{"compound": "SnSi2O6", "space_group": "No. 5", "system": "-1.5% (001) biaxial strain", "method": "DFT (PBEsol)", "E_strained − E_unstrained [meV per atom]": 1.633, "direction-averaged in-plane stress σ_ip (positive for tension) [GPa]": -0.909}
{"compound": "CSi9", "space_group": "I-4", "system": "+4.5% shear strain between [100] and [001]", "method": "GFN1-xTB (tight binding)", "E_strained − E_unstrained [meV per atom]": 8.520, "shear stress [GPa]": 3.147}
{"compound": "WCrGe2Si2", "space_group": "No. 38", "system": "+1% (100) biaxial strain", "method": "DFT-LDA", "E_strained − E_unstrained [meV per atom]": 4.026, "direction-averaged in-plane stress σ_ip (positive for tension) [GPa]": 4.734}
{"compound": "W3Ge2Si4", "space_group": "No. 42", "system": "uniaxial strain ∥ [010]: +2.4%", "method": "SevenNet-l3i5 (machine-learned potential)", "E_strained − E_unstrained [meV per atom]": 7.317, "uniaxial stress (+ tensile, − compressive) [GPa]": 6.765}
{"compound": "YAP (YAlO3)", "system": "uniaxial strain ∥ [001]: +2%", "method": "PET-OMat-S (machine-learned potential)", "E_strained − E_unstrained [meV per atom]": 3.705, "uniaxial stress (+ tensile, − compressive) [GPa]": 5.713}
{"compound": "V2WCN2", "space_group": "No. 38", "system": "+4.5% biaxial strain in (001), no Poisson relaxation", "method": "PET-OMat-S (machine-learned potential)", "E_strained − E_unstrained [meV per atom]": 94.33, "direction-averaged in-plane stress σ_ip (positive for tension) [GPa]": 32.61}
{"compound": "CePdGa6", "space_group": "No. 123", "system": "-3% biaxial strain in (100), no Poisson relaxation", "method": "DFT (PBEsol)", "E_strained − E_unstrained [meV per atom]": 24.64, "direction-averaged in-plane stress σ_ip (positive for tension) [GPa]": -7.788}
{"compound": "ZrI4", "space_group": "No. 215", "system": "-1% (001) biaxial strain", "method": "rev-vdW-DF2", "E_strained − E_unstrained [meV per atom]": 0.412, "direction-averaged in-plane stress σ_ip (positive for tension) [GPa]": -0.139}
{"compound": "TaNbO5", "space_group": "P21/m", "system": "-4.5% biaxial strain in the (001) plane", "method": "PET-MAD-S 1.6 (machine-learned potential)", "E_strained − E_unstrained [meV per atom]": 60.47, "direction-averaged in-plane stress σ_ip (positive for tension) [GPa]": -18.08}
{"compound": "CoNiCu2", "space_group": "No. 25", "system": "uniaxial strain ∥ [001]: +1.5%", "method": "PET-OMat-S (machine-learned potential)", "E_strained − E_unstrained [meV per atom]": 1.586, "uniaxial stress (+ tensile, − compressive) [GPa]": 2.980}
{"compound": "calcio-olivine (Ca2SiO4)", "system": "-1.2% (010) biaxial strain", "method": "DFT (PBEsol)", "E_strained − E_unstrained [meV per atom]": 2.266, "direction-averaged in-plane stress σ_ip (positive for tension) [GPa]": -1.982}
{"compound": "wurtzite CdSe", "space_group": "No. 186", "system": "uniaxial strain ∥ [0001]: +3%", "method": "DFT (PBEsol)", "E_strained − E_unstrained [meV per atom]": 4.373, "uniaxial stress (+ tensile, − compressive) [GPa]": 1.828}
{"compound": "HfSiC2", "space_group": "No. 186", "system": "+1.5% (0001) biaxial strain", "method": "DFT (PBE)", "E_strained − E_unstrained [meV per atom]": 5.815, "direction-averaged in-plane stress σ_ip (positive for tension) [GPa]": 4.589}
{"compound": "SiO2", "space_group": "Fd-3m", "system": "-1% biaxial strain in the (111) plane", "method": "PET-OMAD-S+D3(BJ) (machine-learned potential)", "E_strained − E_unstrained [meV per atom]": 2.915, "direction-averaged in-plane stress σ_ip (positive for tension) [GPa]": -2.760}
{"compound": "Ga2AlP3", "space_group": "No. 44", "system": "+2.25% shear deformation between [001] and [100]", "method": "GFN1-xTB (tight binding)", "E_strained − E_unstrained [meV per atom]": 1.732, "shear stress [GPa]": 1.122}
{"compound": "A-type Y2O3", "space_group": "P-3m1", "system": "+1% biaxial strain in the (11-20) plane", "method": "MS2", "E_strained − E_unstrained [meV per atom]": 1.496, "direction-averaged in-plane stress σ_ip (positive for tension) [GPa]": 2.015}